Calculated properties

With r2SCAN+rVV10, we obtain for the band of the antisymmetric stretch of H bonded to B and Si (mixed with the symmetric stretch of H bonded to B and Si; one mode per cell) at the reacting site after the step B2H6(g) → BH3* + BH3(g) (at the two atoms of one dimer (bare Si and bare Ge)) on H/Si(001)-(2×1) (fully covered apart from the reacting sites) (simulation cell of 2.4 nm²) (remark: not checked against measurements; the product may have lower forms) an out-of-plane IR intensity per cell of 3.4 km/mol.
With RPBE//r2SCAN+rVV10, we obtain for the etch step (*Ge)3GeF + H2O(g) → (*Ge)2GeF(OH) + *GeH (H2O breaking the Ge-Ge back bond) on Ge(111) terminated with one F per outermost Ge atom (cell area 1.25 nm²) (remark: not checked against measurements) an adsorption energy of the reactant in the initial state, negative when bound of 0.02 eV and an energy change from the separated reactants to the product of 1.10 eV.
With r2SCAN, we obtain for an O atom (bonded to 2 In and 2 Zn; 2.99 Å from the defect) at an O vacancy with one H 4.1 Å away (charge -1; as H on metal; the missing O was bonded to 2 Ga and 1 Zn; the metals nearest to the vacant site are In at 2.0 Å, In at 2.1 Å, In at 2.4 Å, Ga at 2.8 Å and Ga at 3.5 Å) in amorphous-phase InGaZnO₄ (remark: not checked against measurements; a learned potential made the glass; it may ionize in a larger cell; metals trap two of the electrons, and in HSE06 such forms are almost never as stable as charge +1; without the cell's charged background, about 0.2 eV higher per unit of positive charge; with the core hole its sign may differ) an O 1s binding energy shift in the initial-state approximation, relative to the O mean in the pristine film of 0.08 eV and a change in the atom's initial-state O 1s binding energy on introducing the defect of -0.03 eV.
With HISS, we obtain for Pt on Ti's site in tetragonal SrTiO3 (I4/mcm) (net spin 1 μB at charge +1 and 0 μB at charge 0) (remark: depends on the cell's size; the host itself traps this carrier about as well; may include a distortion of the host itself; this method missed its lab check) a (0/+1) defect level above the top of the valence band of 0.81 eV and a (0/+1) defect level below the bottom of the conduction band of 3.25 eV.
With r2SCAN+rVV10, we obtain for the band of the C-C stretch of CH bonded to two C and Ru (the lower in wavenumber of 2 such; one mode per cell) at the reacting site after the step RuCp2 → Ru(C5H5)* + C5H5* on bare Ta(110) (1.2 nm² cell) (remark: not checked against measurements; the product may have lower forms) an out-of-plane IR intensity per cell of 0.7 km/mol.
Calculations on loss of one H atom from adsorbed PH₃ to the surface, forming PH₂* and H*, on Si-terminated Mo₅Si₃(110) with harmonic transition-state theory on optB88-vdW//rev-vdW-DF2 (remark: the same calculation in rev-vdW-DF2 missed its lab check on barriers) yield a log10 of the rate constant of the forward reaction in s⁻¹ at 200 °C of 12.7, a log10 of the rate constant of the forward reaction in s⁻¹ at 300 °C of 12.7, a log10 of the rate constant of the forward reaction in s⁻¹ at 400 °C of 12.8, a log10 of the reverse rate constant in s⁻¹ at 300 °C, per site at unit coverages of 3.9 and a log10 of the reactive sticking probability at 300 °C of 0.0.
With PBE0-D3(BJ)/SMD//B3LYP-D4, we obtain for Si-Si bond cleavage in Si(SiH₃)F₂-SiH₃ (a cluster model of silicon) by OH⁻ in aqueous solution (no extra explicit H2O, [etchant] = 1 M, associative mechanism) (remark: this method missed its lab check; with so few waters the separated reactants lie too high, so the etchant seems too reactive) a complexation free energy at 25 °C (reactant complex minus separated reactants) of 18.6 kJ mol⁻¹, a G_rel of the 1st intermediate (adduct, T = 25 °C, referenced to separated reactants) of -106.7 kJ mol⁻¹, a Gibbs energy change from the separated reactants to transition state 2 (Si–Si bond scission) at 25 °C of -72.0 kJ mol⁻¹, a ΔG of the second intermediate vs. separated reactants (bond broken, new group bound to the center, 25 °C) of -86.3 kJ mol⁻¹ and a ΔG of the product complex vs. separated reactants (25 °C) of -168.4 kJ mol⁻¹.
With ωB97M-V without VV10//ωB97X-D3(BJ), we obtain for gaseous V(SMe)4 (name: tetrakis(methanethiolato)vanadium) (remark: not checked against measurements) an isotropic static electronic polarizability of 27.3 Å3.